Computed values

Crystal, Space group, Case, Theory, Remark, Number of singly occupied orbitals in the 0 charge state, Number of singly occupied orbitals in the -1 charge state
rhombohedral Li8PbO6, #148, "V_Li, at (0.02, 0.37, 0.88), Wyckoff 18f", r2SCAN with HSE06 band edges, further charges may be stable, 1, 0.00